DFT results

With transition-state theory on r2SCAN+rVV10, we obtain for the reaction PH3(g) → PH2* + H* (dissociative adsorption) at the two atoms of one dimer (bare Ge and bare Ge) on clean Ge(001)-(2×1) surface, εxx = εyy = −3.0% (2.41 nm² cell) (remark: this method missed its lab check on barriers) a log10 of the rate in s⁻¹ per unoccupied site for gas-phase reactant at 1 Torr crossing the barrier at 300 °C of 3.1, a log10 of the rate in s⁻¹ per unoccupied site for gas-phase reactant at 1 Torr crossing the barrier at 400 °C of 3.0, a log10 of the rate in s⁻¹ per unoccupied site for gas-phase reactant at 1 Torr crossing the barrier at 500 °C of 2.9, a log10(k/s⁻¹) from the adsorbed state at 300 °C of 4.9, a log10(k/s⁻¹) from the adsorbed state at 400 °C of 6.0 and a log10(k/s⁻¹) from the adsorbed state at 500 °C of 6.9.

Calculations on the reaction Al(CH3)3(g) + H* → Al(CH3)2* + CH4(g) (exchange with a surface group; the molecule's C atom bonds to the surface group's H atom, and the rest of the molecule stays on the surface) at a surface Ga atom on H-covered GaN(0001) (H on three top atoms in four, 1.05 nm² cell) with transition-state theory on HSE06-D3(BJ)//r2SCAN+rVV10 (remark: not checked against measurements; other bonds change too) yield a log10 of the rate in s⁻¹ per unoccupied site for gas-phase reactant at 1 Torr crossing the barrier at 700 °C of -2.4, a log10 of the rate in s⁻¹ per unoccupied site for gas-phase reactant at 1 Torr crossing the barrier at 900 °C of -2.0 and a log10 of the rate in s⁻¹ per unoccupied site for gas-phase reactant at 1 Torr crossing the barrier at 1100 °C of -1.7.